* solid Si4O4Cl8 (SMILES Cl[Si]1(Cl)O[Si](Cl)(Cl)O[Si](Cl)(Cl)O[Si](Cl)(Cl)O1), crystal of discrete molecules packed in P-1, 1 f.u. in the primitive cell: rev-vdW-DF2 (remark: this method missed its lab check on differences between like compounds; probably too high, as the crystal has no thermal expansion or disorder; a very soft mode may overstate the entropy and pressure) ΔS_sub(298 K, 1 bar) 249 J/(mol K)
* sublimation Ga2(dmae)2Cl4(s) → Ga2(dmae)2Cl4(g), P21/c phase, molecular solid, 2 formula units in each primitive cell: rev-vdW-DF2 (remark: this method missed its lab check on differences between like compounds; probably too high, as the crystal has no thermal expansion or disorder) ΔS_sub(298 K, 1 bar) 219 J/(mol K)